Relaxed structures from a DFT study of Cd on Ga's site in Ga7AlAs8 (F-43m)

They can include metastable forms and reference structures, such as a clean host or a free molecule. Learned potentials proposed many of the starting structures, and made any amorphous part.

A periodic cell (Al4As32CdGa27, charge -1), relaxed in r2SCAN:
64
Lattice="0 11.3396 0 -11.3396 0 0 0 0 11.3396" pbc="T T T"
Ga -2.851 2.845 0.015
Al -0.007 5.662 0.002
Ga -8.495 8.489 0.015
Al -5.677 11.332 0.002
As -7.093 1.416 1.414
As -9.925 4.247 1.415
As -4.267 4.267 1.415
As -7.073 7.074 1.415
As -1.417 7.093 1.412
As -4.246 9.923 1.412
As -1.489 1.491 1.485
As -9.849 9.852 1.485
Ga -2.844 0.022 2.84
Ga -5.673 2.833 2.83
Ga -0.019 2.845 2.847
Ga -8.507 5.667 2.83
Ga -2.834 5.677 2.83
Ga -11.318 8.495 2.84
Ga -5.662 8.506 2.83
Ga -8.494 11.321 2.846
As -1.417 9.922 4.242
As -9.931 1.408 4.253
As -4.268 1.416 4.264
As -7.091 4.249 4.25
As -1.419 4.268 4.263
As -9.924 7.072 4.264
As -4.259 7.081 4.255
As -7.073 9.921 4.263
Ga -5.672 0.003 5.667
Ga -8.511 2.829 5.664
Ga -2.834 2.834 5.668
Ga -11.337 5.668 5.667
Al -5.676 5.663 5.671
Ga -8.506 8.505 5.669
Ga -2.834 8.506 5.659
Al -0.008 11.333 5.672
As -7.077 1.415 7.073
As -1.42 1.416 7.089
As -4.255 4.25 7.085
As -9.924 4.263 7.073
As -7.089 7.084 7.086
As -1.418 7.073 7.068
As -9.925 9.92 7.088
As -4.267 9.921 7.068
Ga -8.495 0.017 8.49
Ga -11.322 2.845 8.49
Ga -5.668 2.829 8.506
Ga -8.51 5.672 8.506
Ga -2.834 5.668 8.502
Ga -5.672 8.506 8.502
Ga -0.019 8.49 8.491
Ga -2.851 11.321 8.491
As -9.851 1.488 9.847
As -1.487 9.853 9.846
As -4.257 1.409 9.928
As -1.421 4.247 9.919
As -7.076 4.263 9.92
As -9.932 7.082 9.927
As -4.269 7.071 9.919
As -7.094 9.919 9.92
Cd -11.335 0.005 11.334
Ga -8.494 2.846 11.316
Ga -5.672 5.669 11.334
Ga -2.844 8.495 11.312

A periodic cell (Al4As32CdGa27, charge -1), relaxed in r2SCAN:
64
Lattice="0 11.3396 0 -11.3396 0 0 0 0 11.3396" pbc="T T T"
Ga -5.668 5.668 0.001
Al -5.675 11.334 0.001
As -1.48 1.354 1.344
As -9.837 4.338 1.331
As -7.088 1.415 1.413
As -4.243 4.253 1.415
As -7.072 7.102 1.417
As -1.416 7.083 1.414
As -9.918 9.928 1.414
As -4.263 9.91 1.412
Cd -11.31 2.844 2.823
Ga -5.668 2.837 2.83
Ga -8.488 5.682 2.814
Ga -11.337 8.508 2.83
Ga -5.661 8.505 2.829
Ga -2.839 11.332 2.804
Ga -2.846 5.688 2.857
Ga -8.49 11.333 2.855
As -4.241 1.421 4.247
As -7.067 9.909 4.247
As -1.414 9.931 4.248
As -9.85 1.337 4.332
As -7.088 4.252 4.252
As -1.48 4.323 4.313
As -9.922 7.084 4.25
As -4.272 7.097 4.259
Ga -5.663 0.007 5.661
Ga -8.49 2.813 5.676
Ga -2.84 2.863 5.676
Al -5.676 5.666 5.672
Ga -0.022 5.683 5.678
Ga -8.502 8.506 5.664
Ga -2.831 8.508 5.66
Al -11.319 11.325 5.683
As -7.066 1.42 7.098
As -1.414 1.42 7.077
As -9.92 4.254 7.08
As -4.264 4.257 7.097
As -7.086 7.089 7.087
As -1.415 7.105 7.097
As -9.918 9.909 7.098
As -4.249 9.927 7.08
Ga -8.504 0.005 8.5
Ga -2.831 0.008 8.498
Ga -11.337 2.837 8.501
Ga -5.661 2.839 8.502
Ga -8.506 5.671 8.504
Ga -2.829 5.669 8.501
Ga -11.331 8.506 8.502
Ga -5.665 8.509 8.502
As -9.921 1.417 9.926
As -4.272 1.409 9.91
As -7.071 4.251 9.906
As -1.416 4.253 9.924
As -9.928 7.095 9.912
As -4.251 7.085 9.922
As -7.089 9.923 9.919
As -1.415 9.911 9.903
Ga -2.846 2.81 11.319
Ga -8.488 2.855 11.326
Al -11.323 5.679 11.328
Ga -8.506 8.503 11.335
Ga -2.83 8.506 11.337
Ga -0.021 11.329 11.326

A periodic cell (Al8As64CdGa55, charge -1), relaxed in r2SCAN:
128
Lattice="-11.3396 0 11.3396 0 11.3396 11.3396 -11.3396 11.3396 0" pbc="T T T"
Ga -5.665 5.663 0.007
Ga -8.51 8.509 0.004
As -1.479 1.353 1.354
As -4.242 4.25 1.42
As -7.087 7.087 1.416
As -9.922 9.932 1.42
Ga -5.664 2.835 2.836
Ga -8.503 5.669 2.837
Ga -11.34 8.513 2.835
Ga -2.843 5.681 2.863
Ga -8.491 11.333 2.859
As -12.755 9.934 4.249
As -7.071 9.907 4.248
As -4.243 1.419 4.251
As -7.082 4.256 4.256
As -1.48 4.316 4.317
As -9.92 7.092 4.254
As -4.267 7.099 4.254
As -9.85 12.683 4.328
Ga -5.664 0.006 5.664
Ga -8.503 2.837 5.669
Ga -2.845 2.864 5.681
Ga -11.335 5.671 5.672
Al -5.667 5.674 5.673
Ga -0.025 5.679 5.68
Ga -14.167 8.511 5.662
Ga -8.502 8.511 5.676
Ga -2.837 8.503 5.672
Al -11.318 11.332 5.678
Ga -5.673 11.336 5.673
Ga -8.491 14.151 5.676
As -7.086 1.416 7.087
As -9.919 4.254 7.092
As -4.268 4.254 7.1
As -12.757 7.086 7.086
As -7.086 7.086 7.085
As -1.415 7.101 7.1
As -15.59 9.923 7.087
As -9.93 9.912 7.099
As -4.252 9.924 7.088
As -12.754 12.76 7.076
As -7.071 12.761 7.103
As -9.921 15.59 7.078
Ga -8.509 0.004 8.51
Ga -11.34 2.835 8.514
Ga -5.665 2.837 8.504
Ga -14.167 5.662 8.511
Ga -8.501 5.677 8.51
Ga -2.838 5.672 8.502
Ga -17.011 8.504 8.506
Ga -11.335 8.504 8.505
Ga -5.673 8.506 8.505
Ga 0.002 8.504 8.504
Ga -14.167 11.348 8.5
Ga -8.502 11.335 8.499
Ga -2.837 11.34 8.508
Ga -11.34 14.175 8.497
Ga -8.51 17.007 8.5
As -9.922 1.418 9.932
As -7.072 4.249 9.908
As -12.754 4.251 9.934
As -15.591 7.085 9.925
As -9.928 7.099 9.913
As -4.253 7.088 9.923
As -18.425 9.925 9.925
As -12.758 9.923 9.922
As -7.087 9.926 9.924
As -1.414 9.908 9.907
As -15.592 12.755 9.924
As -9.92 12.756 9.919
As -4.269 12.757 9.91
As -12.757 15.595 9.92
As -7.088 15.593 9.923
As -9.923 18.425 9.926
Ga -8.491 2.859 11.333
Al -11.316 5.678 11.332
Ga -5.673 5.673 11.336
Ga -14.168 8.499 11.348
Ga -8.501 8.501 11.334
Ga -2.838 8.509 11.338
Al -17.01 11.343 11.344
Ga -11.336 11.338 11.338
Al -5.667 11.336 11.336
Ga -0.025 11.33 11.33
Ga -2.843 14.147 11.329
Ga -14.174 14.177 11.336
Ga -8.503 14.173 11.341
Al -11.343 17.011 11.338
As -9.848 4.328 12.683
As -12.754 7.076 12.758
As -7.072 7.101 12.76
As -15.591 9.924 12.755
As -9.92 9.919 12.757
As -4.269 9.909 12.757
As -18.429 12.755 12.755
As -12.756 12.756 12.756
As -7.081 12.754 12.753
As -15.594 15.594 12.756
As -9.923 15.596 12.755
As -12.756 18.43 12.754
Ga -2.845 11.329 14.146
Ga -8.492 5.677 14.151
Ga -17.004 8.503 14.176
Ga -11.34 8.496 14.175
Ga -14.175 11.337 14.177
Ga -8.503 11.341 14.173
Cd -22.661 14.174 14.174
Ga -17.019 14.175 14.174
Ga -11.336 14.175 14.174
Ga -14.174 17.014 14.172
Ga -17.006 19.844 14.173
As -9.922 7.078 15.592
As -12.756 9.921 15.594
As -7.087 9.923 15.593
As -15.596 12.756 15.594
As -9.925 12.754 15.596
As -18.43 15.594 15.594
As -12.756 15.593 15.593
As -15.591 18.426 15.595
Ga -8.51 8.5 17.007
Al -11.342 11.337 17.012
Ga -14.175 14.172 17.013
Al -17.01 17.005 17.005
As -9.921 9.924 18.426
As -12.755 12.755 18.429
As -15.59 15.596 18.426
As -18.424 18.424 18.423
Ga -17.005 14.175 19.845

A periodic cell (Al4As32CdGa27, charge -1), relaxed in HSE06:
64
Lattice="0 11.3396 0 -11.3396 0 0 0 0 11.3396" pbc="T T T"
Al -5.678 0 0.007
Ga -5.663 5.665 0.002
Ga -8.511 8.508 0
Ga -2.827 8.502 0
As -9.84 4.331 1.336
As -7.093 1.42 1.418
As -1.47 1.361 1.353
As -4.236 4.251 1.417
As -7.069 7.104 1.41
As -1.415 7.078 1.42
As -9.923 9.937 1.417
As -4.265 9.909 1.409
Cd -11.31 2.845 2.823
Ga -5.666 2.838 2.831
Ga -8.487 5.685 2.808
Ga -11.334 8.505 2.831
Ga -5.663 8.505 2.828
Ga -2.841 11.334 2.8
Ga -2.847 5.687 2.865
Ga -8.489 11.331 2.862
As -4.238 1.423 4.245
As -7.093 4.252 4.249
As -1.41 9.936 4.24
As -9.859 1.343 4.324
As -1.47 4.316 4.307
As -9.922 7.076 4.252
As -4.275 7.1 4.261
As -7.063 9.908 4.252
Ga -5.658 0.007 5.662
Ga -8.489 2.806 5.675
Ga -2.84 2.867 5.672
Al -5.676 5.661 5.668
Ga -0.03 5.686 5.682
Ga -8.506 8.505 5.662
Ga -2.828 8.513 5.655
Al -11.319 11.327 5.679
As -7.064 1.417 7.1
As -1.409 1.427 7.071
As -9.921 4.251 7.07
As -4.264 4.257 7.098
As -7.088 7.084 7.081
As -1.42 7.113 7.102
As -9.919 9.913 7.096
As -4.245 9.925 7.083
Ga -8.505 0.005 8.504
Ga -2.827 0.013 8.494
Ga -11.335 2.839 8.502
Ga -5.662 2.839 8.504
Ga -8.511 5.669 8.5
Ga -2.828 5.668 8.505
Ga -11.325 8.504 8.504
Ga -5.668 8.506 8.499
As -9.923 1.417 9.93
As -4.275 1.406 9.908
As -1.416 4.249 9.93
As -7.07 4.257 9.903
As -9.927 7.091 9.918
As -4.25 7.087 9.921
As -7.086 9.924 9.922
As -1.42 9.905 9.895
Ga -2.847 2.802 11.321
Ga -8.487 2.859 11.323
Al -11.322 5.675 11.333
Ga -0.03 11.326 11.321

A periodic cell (Al4As32CdGa27, net moment 1 μB), relaxed in HSE06:
64
Lattice="0 11.3396 0 -11.3396 0 0 0 0 11.3396" pbc="T T T"
Ga -5.668 5.673 0
Ga -2.828 8.501 0.002
Al -5.677 11.337 0.005
As -1.508 1.333 1.333
As -9.846 4.329 1.332
As -7.091 1.415 1.412
As -4.253 4.258 1.418
As -7.07 7.105 1.411
As -1.416 7.079 1.415
As -9.913 9.922 1.419
As -4.265 9.908 1.405
Cd -11.306 2.846 2.829
Ga -5.67 2.836 2.83
Ga -8.483 5.686 2.81
Ga -11.338 8.506 2.83
Ga -5.659 8.505 2.832
Ga -2.852 11.321 2.826
Ga -2.856 5.705 2.858
Ga -8.471 11.325 2.859
As -4.249 1.422 4.249
As -7.09 4.254 4.247
As -9.921 7.081 4.243
As -1.411 9.927 4.249
As -9.859 1.321 4.32
As -1.502 4.317 4.303
As -4.279 7.102 4.266
As -7.062 9.902 4.255
Ga -5.658 0.005 5.667
Ga -8.487 2.821 5.67
Ga -2.846 2.857 5.682
Al -5.678 5.668 5.674
Ga -0.005 5.683 5.673
Ga -8.5 8.504 5.666
Ga -2.83 8.515 5.662
Al -11.323 11.321 5.688
As -7.071 1.413 7.094
As -1.411 1.422 7.073
As -9.923 4.248 7.073
As -4.265 4.262 7.096
As -7.088 7.088 7.087
As -1.423 7.1 7.091
As -9.916 9.908 7.096
As -4.249 9.925 7.087
Ga -8.502 0.005 8.504
Ga -2.824 0.016 8.496
Ga -11.336 2.836 8.501
Ga -5.658 2.847 8.502
Ga -8.504 5.673 8.501
Ga -2.827 5.67 8.506
Ga -11.318 8.507 8.504
Ga -5.665 8.51 8.504
As -9.917 1.424 9.923
As -4.272 1.403 9.911
As -7.07 4.255 9.899
As -1.409 4.256 9.922
As -9.927 7.093 9.909
As -4.253 7.084 9.919
As -7.089 9.923 9.918
As -1.424 9.912 9.905
Ga -2.849 2.841 11.319
Ga -8.479 2.861 11.325
Al -11.32 5.683 11.33
Ga -8.501 8.504 11.334
Ga -11.328 11.33 11.329

A periodic cell (Al4As32CdGa27, charge -1), relaxed in DD-RSH-CAM:
64
Lattice="0 11.3396 0 -11.3396 0 0 0 0 11.3396" pbc="T T T"
Ga -5.663 5.665 0.002
Ga -8.511 8.508 0
Ga -2.828 8.502 -0.001
Al -5.679 11.338 0.008
As -9.841 4.336 1.331
As -7.091 1.418 1.416
As -1.47 1.36 1.352
As -4.235 4.252 1.416
As -7.069 7.104 1.41
As -1.413 7.077 1.417
As -9.923 9.937 1.416
As -4.266 9.912 1.406
Cd -11.308 2.845 2.823
Ga -5.665 2.838 2.831
Ga -8.488 5.686 2.809
Ga -11.333 8.504 2.831
Ga -5.663 8.505 2.828
Ga -2.841 11.335 2.802
Ga -2.847 5.687 2.864
Ga -8.49 11.33 2.861
As -4.238 1.422 4.246
As -1.408 9.938 4.242
As -9.862 1.338 4.329
As -7.091 4.254 4.251
As -1.47 4.316 4.307
As -9.922 7.077 4.252
As -4.278 7.097 4.264
As -7.063 9.908 4.252
Ga -5.658 0.007 5.662
Ga -8.49 2.806 5.676
Ga -2.84 2.866 5.672
Al -5.677 5.66 5.67
Ga -0.029 5.686 5.683
Ga -8.506 8.505 5.662
Ga -2.828 8.513 5.655
Al -11.321 11.325 5.681
As -7.063 1.417 7.1
As -1.407 1.425 7.069
As -9.921 4.252 7.07
As -4.266 4.26 7.096
As -7.085 7.083 7.079
As -1.42 7.113 7.102
As -9.92 9.915 7.094
As -4.245 9.925 7.083
Ga -8.505 0.006 8.504
Ga -2.827 0.013 8.494
Ga -11.334 2.838 8.502
Ga -5.663 2.84 8.504
Ga -8.511 5.669 8.5
Ga -2.829 5.669 8.505
Ga -11.325 8.504 8.504
Ga -5.667 8.506 8.499
As -9.924 1.417 9.929
As -4.278 1.403 9.911
As -7.071 4.257 9.904
As -1.414 4.252 9.931
As -9.93 7.088 9.921
As -4.251 7.087 9.922
As -7.083 9.926 9.924
As -1.42 9.905 9.895
Ga -2.847 2.803 11.321
Ga -8.488 2.857 11.322
Al -11.325 5.675 11.333
Ga -0.029 11.326 11.321

A periodic cell (Al4As32CdGa27, net moment 1 μB), relaxed in DD-RSH-CAM:
64
Lattice="0 11.3396 0 -11.3396 0 0 0 0 11.3396" pbc="T T T"
Ga -5.669 5.673 0
Ga -2.828 8.501 0.001
Al -5.678 11.337 0.006
As -1.51 1.332 1.331
As -9.847 4.334 1.327
As -7.089 1.414 1.41
As -4.253 4.259 1.418
As -7.07 7.105 1.411
As -1.414 7.078 1.412
As -9.912 9.922 1.419
As -4.267 9.911 1.401
Cd -11.305 2.845 2.828
Ga -5.669 2.836 2.831
Ga -8.483 5.687 2.811
Ga -11.336 8.506 2.83
Ga -5.659 8.505 2.831
Ga -2.852 11.321 2.828
Ga -2.856 5.705 2.858
Ga -8.471 11.324 2.859
As -4.25 1.422 4.249
As -7.087 4.257 4.249
As -9.921 7.081 4.244
As -9.862 1.316 4.325
As -1.502 4.318 4.304
As -4.282 7.099 4.27
As -7.061 9.902 4.255
As -1.408 9.929 4.25
Ga -5.658 0.005 5.668
Ga -8.487 2.821 5.67
Ga -2.846 2.856 5.682
Al -5.679 5.667 5.675
Ga -0.005 5.683 5.674
Ga -8.5 8.505 5.665
Ga -2.83 8.515 5.662
Al -11.325 11.319 5.69
As -7.071 1.414 7.094
As -1.409 1.421 7.071
As -9.922 4.248 7.073
As -4.267 4.264 7.093
As -7.086 7.086 7.085
As -1.423 7.1 7.092
As -9.917 9.911 7.095
As -4.249 9.925 7.087
Ga -8.502 0.006 8.504
Ga -2.823 0.017 8.496
Ga -11.335 2.837 8.501
Ga -5.658 2.847 8.502
Ga -8.504 5.673 8.501
Ga -2.827 5.671 8.506
Ga -11.318 8.507 8.504
Ga -5.664 8.509 8.504
As -9.917 1.424 9.922
As -4.275 1.399 9.914
As -7.07 4.255 9.899
As -1.407 4.259 9.923
As -9.93 7.09 9.912
As -4.253 7.084 9.919
As -7.086 9.925 9.92
As -1.424 9.912 9.905
Ga -2.85 2.842 11.318
Ga -8.48 2.859 11.323
Al -11.322 5.683 11.33
Ga -8.501 8.504 11.334
Ga -11.327 11.329 11.328
